Computed values

* bare Ru(0001), (cyclopentadienyl)tris(dimethylamido)hafnium adsorbed on a full inhibitor layer of aniline (bound by aniline → C6H6N* + ½ H2; 1.9 per nm²), 1.57 nm² cell, gas at 10 Pa: transition-state theory on rev-vdW-DF2//r2SCAN+rVV10 (remark: not checked against measurements; with estimated vibrations) log10(equilibrium coverage) of the molecularly adsorbed species at 250 °C, as a fraction of sites and with reactions neglected -7.1
* bare tungsten(110), HfCl4 adsorbed on a full inhibitor layer of butanoic acid (bound by nPrCOOH → C4H7O* + O* + ½ H2; 4.0 per nm²), supercell area 1.48 nm², p$_{gas}$ = 10 Pa: transition-state theory on optB88-vdW//r2SCAN+rVV10 (remark: not checked against measurements; with estimated vibrations) log10(equilibrium coverage) of the molecularly adsorbed species at 250 °C, as a fraction of sites and with reactions neglected -3.7
* β-Si3N4(0001) with 6.0 OH and 6.0 NH per nm², carrying the product of O-H* + MoO2(acac)2 → O-MoO2(acac)* + Hacac, H2 adsorbed, 1.50 nm² cell, gas at 10 Pa: transition-state theory on ωB97M-V//r2SCAN+rVV10 (remark: not checked against measurements; the slab has a lower form) log10(equilibrium coverage) of the molecularly adsorbed species at 250 °C, as a fraction of sites and with reactions neglected -7.4
* dried a-SiO$_2$ with strained, exposed Si sites and 1.4 free OH/nm², MoO2Cl2 adsorbed on a full inhibitor layer of aniline (bound by aniline → C6H6N* + H*; 1.4 per nm²), supercell area 1.45 nm², p$_{gas}$ = 10 Pa: transition-state theory on r2SCAN+rVV10 (remark: not checked against measurements; one patch of a glass that a learned potential made; the slab has a lower form; with estimated vibrations) log10(equilibrium coverage) of the molecularly adsorbed species at 400 °C, as a fraction of sites and with reactions neglected -8.8
* amorphous HfO2 with 6.7 OH per nm², tetrakis(dimethylamido)hafnium adsorbed on a full inhibitor layer of 1,2,4-triazole (bound by triazole + OH* → C2H2N3* + H2O; 4.2 per nm²), 1.19 nm² cell, gas at 10 Pa: transition-state theory on ωB97M-V//r2SCAN+rVV10 (remark: not checked against measurements; one patch of a glass that a learned potential made; with estimated vibrations) log10(equilibrium coverage) of the molecularly adsorbed species at 250 °C, as a fraction of sites and with reactions neglected -4.3
* Cu2O(100) with 5.6 bridging OH per nm² (a model of copper's native oxide), butylphosphonic acid adsorbed, 1.43 nm² cell, gas at 10 Pa: transition-state theory on r2SCAN+rVV10 (remark: not checked against measurements) log10(equilibrium coverage) of the molecularly adsorbed species at 250 °C, as a fraction of sites and with reactions neglected -1.0
* TiN(100) (clean surface), MoCl5 adsorbed on a full inhibitor layer of CF3COOH (bound by CF3COOH → C2O2F3* + ½ H2; 5.6 per nm²), supercell area 1.78 nm², p$_{gas}$ = 10 Pa: transition-state theory on r2SCAN+rVV10 (remark: not checked against measurements; with estimated vibrations) log10(equilibrium coverage) of the molecularly adsorbed species at 400 °C, as a fraction of sites and with reactions neglected -11.1
* bare molybdenum(110), H2O adsorbed on a full inhibitor layer of ethanol (bound by EtOH → C2H5O* + ½ H2; 5.9 per nm²), supercell area 1.54 nm², p$_{gas}$ = 10 Pa: transition-state theory on optB88-vdW//r2SCAN+rVV10 (remark: r2SCAN+rVV10 missed its lab check on layers' densities and losses; includes a rearrangement of the surface; the reference surface relaxed to a lower form) log10(equilibrium coverage) of the molecularly adsorbed species at 250 °C, as a fraction of sites and with reactions neglected -7.8
* amorphous TiO$_2$ film surface with an areal OH density of 4.1/nm², HfCl4 adsorbed on a full inhibitor layer of acetylacetone (enol) (bound by Hacac + OH* → C5H7O2* + H2O; 2.0 per nm²), supercell area 1.46 nm², p$_{gas}$ = 10 Pa: transition-state theory on HSE06-D3(BJ)//r2SCAN+rVV10 (remark: not checked against measurements; one patch of a glass that a learned potential made; with estimated vibrations) log10(equilibrium coverage) of the molecularly adsorbed species at 250 °C, as a fraction of sites and with reactions neglected 0.0
* amorphous Al$_2$O$_3$ film surface with an areal OH density of 7.2/nm², WF6 adsorbed on a full inhibitor layer of aniline (bound by aniline + OH* → C6H6N* + H2O; 4.5 per nm²), supercell area 1.11 nm², p$_{gas}$ = 10 Pa: transition-state theory on rev-vdW-DF2//r2SCAN+rVV10 (remark: not checked against measurements; one patch of a glass that a learned potential made; the slab has a lower form; with estimated vibrations) log10(equilibrium coverage) of the molecularly adsorbed species at 400 °C, as a fraction of sites and with reactions neglected -10.6
* bare copper(111), bis(cyclopentadienyl)dimethylhafnium adsorbed, supercell area 0.88 nm², p$_{gas}$ = 10 Pa: transition-state theory on r2SCAN+rVV10 log10(equilibrium coverage) of the molecularly adsorbed species at 250 °C, as a fraction of sites and with reactions neglected -4.9
* (3 NH$_2$ + 1 NH$_3$) per 4 top Al atoms on AlN(0001), tetrakis(tert-butoxo)hafnium adsorbed, supercell area 1.00 nm², p$_{gas}$ = 10 Pa: transition-state theory on rev-vdW-DF2//r2SCAN+rVV10 (remark: not checked against measurements; crowded by its periodic images; the polar slab has an unscreened field) log10(equilibrium coverage) of the molecularly adsorbed species at 250 °C, as a fraction of sites and with reactions neglected -6.6
* amorphous Ta$_2$O$_5$ film surface with an areal OH density of 4.7/nm², tetrakis(dimethylamido)hafnium adsorbed on a full inhibitor layer of aniline (bound by aniline + OH* → C6H6N* + H2O; 3.9 per nm²), supercell area 1.27 nm², p$_{gas}$ = 10 Pa: transition-state theory on HSE06-D3(BJ)//r2SCAN+rVV10 (remark: not checked against measurements; one patch of a glass that a learned potential made; the slab has a lower form; with estimated vibrations) log10(equilibrium coverage) of the molecularly adsorbed species at 250 °C, as a fraction of sites and with reactions neglected -8.2
* bare platinum(111), HfI4 adsorbed, supercell area 1.07 nm², p$_{gas}$ = 10 Pa: transition-state theory on optB88-vdW//r2SCAN+rVV10 (remark: not checked against measurements; its electronic state is in doubt) log10(equilibrium coverage) of the molecularly adsorbed species at 250 °C, as a fraction of sites and with reactions neglected 0.0